First-principles data

PdInSn (P6_3mc, hexagonal) by PBEsol → E_f -0.33 eV/atom
ordered LaZn0.5Hg0.5HfAs3 (Pm, monoclinic) by HSE03 (remark: doubtful: the cell and its end members may not have kept one structure) → mixing enthalpy with respect to P21/m LaZnHfAs3 and P21/m LaHgHfAs3 1.564 meV per atom
Mg4PtAgGe2 (P-6m2, hexagonal) by PBEsol → computed energy band gap 0.00 eV
TaIr2Cu (I4/mmm, tetragonal), -1.6% biaxial strain in the (001) plane by PET-MAD-S 1.6 (machine-learned potential) → wavenumber of the lowest-lying optical phonon at the Brillouin zone centre (negative if imaginary) 125.9 cm^-1
B1 hafnium nitride, +1.8% shear strain between [001] and [110] by MS2 → D(E) averaged from about 0.2 eV below to about 0.2 eV above E_F 0.293 states/eV per atom, average Fermi velocity 11.14 10⁵ m/s, energy relative to the unstrained structure 1.495 meV per atom, σ_shear 2.264 GPa
RbNa2BN2 (I4/mmm, tetragonal) by PBEsol → wavenumber of the lowest-lying optical phonon at the Brillouin zone centre (negative if imaginary) 77.42 cm^-1, direction-averaged optical dielectric constant 3.378, direction-averaged n(0) 1.838, birefringence (n_e − n_o) 0.135
Y2Sc2CSb2 (I4/mmm, tetragonal) by r²SCAN → average volume per atom 22.6 Å3/atom
ordered AgInTe0.5Se1.5 (C2, monoclinic) by SCAN+rVV10 (remark: doubtful: it includes the strain energy of another functional's geometry) → E_f -0.40 eV/atom
MgPb2SnTe4 (C2/m) by r²SCAN → hole effective mass m_h* harmonically averaged over directions 0.150 m_0
Ru3Rh2Ag (P3m1, trigonal) by PBEsol+DMFT → highest long-lived on-site d-electron moment in the paramagnetic (PM) phase 0.217 μB, maximum short-time (τ = 0) d-shell moment 1.616 μB, effective mass enhancement 1.230
KRhF6 (R-3, rhombohedral) by SevenNet-0 (machine-learned potential) (remark: without LO-TO splitting) → highest-frequency Γ mode without LO–TO splitting 584 cm^-1
ordered ZnSn0.5Si0.5N2 (I-4, tetragonal), +1% biaxial strain in the (001) plane by r2SCAN+D3(BJ) → wavenumber of the lowest-lying optical phonon at the Brillouin zone centre (negative if imaginary) 163.1 cm^-1, direction-averaged optical dielectric constant 5.684, direction-averaged n(0) 2.384
YPd6Sb (P4/mmm) by r²SCAN → E_f -0.62 eV/atom
Cu3Al (Imm2, orthorhombic) by LDA → D(E) averaged from about 0.2 eV below to about 0.2 eV above E_F 0.288 states/eV per atom, average Fermi velocity 9.035 10⁵ m/s
InAl3P4 (Pm) by PBEsol → hole effective mass m_h* harmonically averaged over directions 0.373 m_0, G_H 40.44 GPa, Hill Young's modulus E_H 104.1 GPa, Poisson's ratio (Hill) 0.287, theoretical Vickers hardness (H_v, empirical model) 6.107 GPa
NiCoAl (Cmcm, orthorhombic) by r²SCAN → longitudinal sound velocity v_l (polycrystalline) 6.489 km s⁻¹, isotropic aggregate V_S 3.490 km s⁻¹, Θ_D (elastic) 514.2 K
Cu2MgSiS4 (I-42m, tetragonal) by PBEsol → average electron effective mass 0.23 m_0
ordered SrI0.5Br1.5 (P-4m2, tetragonal) by AFQMC → E_coh 3.798 eV/atom
Cr4Ir3Rh (I4/mmm, tetragonal) by PBEsol → compression modulus 325 GPa
HfSnSi2CGe3 (Cm, monoclinic) by BEEF-vdW → E_f 0.25 eV/atom
La2SnSe4 (C2/m, monoclinic) by PBEsol (remark: doubtful) → direction-averaged optical dielectric constant 9.501, direction-averaged n(0) 3.082
Mg2Ag4Si2SeS7 (Pm) by HSE06 (remark: doubtful: it includes the strain energy of another functional's geometry) → mixing enthalpy with respect to Pmn21 MgAg2SiSe4 and Pmn21 MgAg2SiS4 6.803 meV per atom
ordered MgTe0.25Se0.75 (Pm-3m, cubic) by r²SCAN → average κ_L at 300 K 3.471 W/mK, average lattice thermal conductivity of the isotopically pure crystal at 300 K 3.505 W/mK
ordered Zn0.75Cd0.25O2 (R-3, rhombohedral) by r²SCAN (remark: doubtful) → average electron effective mass 1.39 m_0